Formula, Symmetry, Case, Functional, Result
NiGa₂ZrN₄, "Pmn2₁, No. 31", -, DFT-r2SCAN, net magnetic moment 0.00 μB/atom
Mn2Ni3Ga, C2/m, -, DFT-r2SCAN, shear modulus 71 GPa; Young's modulus 186 GPa
BaCr₂RuO₆, "P312, No. 149", -, r2SCAN+U, formation energy -1.93 eV/atom
Sc3NiC4, Immm, "(001) surface, no spin", DFT-r2SCAN, surface energy 1.93 J/m2